Simulation summary

Compound; Symmetry; System; Theory; Remark; Mean electron mass [electron masses]
Sn₃MgO₄; I4mm; -; rev-vdW-DF2; doubtful: differences from other cells or methods may come from unequal k-meshes, smearings or other settings; 0.49
In₂Te₅(II); -; -; vdW-DF-cx; -; 0.15
MnCa₂Br₆; C2/m; atomically thin sheet, 2 layers; optPBE-vdW; -; 1.66
Mo₂WSe₃Te₃; Cm; -; rev-vdW-DF2; doubtful; 0.53
SbAs₃Se₆; Pmc2₁; -; rev-vdW-DF2; -; 0.26
K2LiAlP2; Ibam; -; HSE06; -; 0.53
Pt₂Sn₃S₁₀; C2/m; -; rVV10; doubtful; 0.63
Rb₂TeSeS₄; P1; -; LDA; doubtful; 0.88